Task: estimate the HSE06 result for orthorhombic Pb2IBr2Cl (Pmc21).
Answer: theoretical VBM–CBM gap 3.64 eV

Q: What does DD-r2SCANH with spin-orbit coupling give for AgScS2 (R3m)?
A: The bandgap difference (lowest direct − fundamental, DD-r2SCANH) is 0.82 eV.

Task: estimate the r²SCAN result for monoclinic Sr2YNbO6 (P21/c).
Answer: D_calc 5.34 g/cm³, decomposition energy ΔEd (compound minus competing phases) -34 meV atom⁻¹ and cohesive energy per atom 6.51 eV per atom

Task: estimate the r2SCAN+rVV10, from the optical spectrum result for cubic Li5Pt4Bi4 (P-43m).
Answer: intraband plasma frequency 6.04 eV